DFT results

compound & symmetry & case & method & theoretical band gap [eV] \\
\hline
Co3FeF12 & P-1 & - & r2SCAN+U & 1.95 \\
Pt₂K₂Rb₇C₄I₅ & C2/m & - & HSE06 & 1.82 \\
AlAuSi₂ & Imm2 & - & r²SCAN & 0.00 \\
WTiAg₂O₆ & C2/c & non-spin-polarized & r²SCAN & 2.43 \\
IrBe₂O₄ & I4̄2d & - & HSE06 & 2.28 \\
Re₂Ba₃O₉ & C2 & - & HSE06 & 1.54 \\
ScY₃O₆ & R3 & - & HSE06 & 6.21 \\
VAlO₃ & R3c & - & r2SCANh & 2.12 \\
AlSc₂LaSrBaO₈ & Pc & - & HSE06 & 5.15 \\
K₂O & P6₃/mmc & - & DD-RSH-CAM & 5.34 \\
Ni₃V₅Y₄ & R3̄m & - & r²SCAN & 0.00 \\
PNO₅ & Cc & - & HSE06+D3 & 6.30 \\
Co₂MgO₃ & Cmmm & - & HSE06 & 3.85 \\
CoFe₂Sc₃Ge₃ & Pnma & - & r²SCAN & 0.00 \\
MnPb₂Si₂O₇Cl & P4bm & - & HSE06 & 3.92 \\
VInO₄ & P2₁ & - & DD-RSH-CAM with spin-orbit coupling & 3.91 \\